Calculations on Ga4AlP2N2Sb (Imm2) with DFT (PBEsol) yield an average volume per atom of 17.2 Å^3/atom. With PET-MAD-S 1.6 (machine-learned potential), we obtain for monoclinic Au4Ga4LaSc2Y (C2/m) an average volume per atom of 20.3 Å^3/atom. With PET-OMat-S (machine-learned potential), we obtain for cubic KBaV2O6 (potassium barium vanadium oxide) (Fm-3m) an average volume per atom of 12.1 Å^3/atom. With DFT (PBEsol), we obtain for monoclinic Mg3S2Se4Zn3 (Cm) (uniaxial strain ∥ [010]: +1%) an average volume per atom of 23.1 Å^3/atom.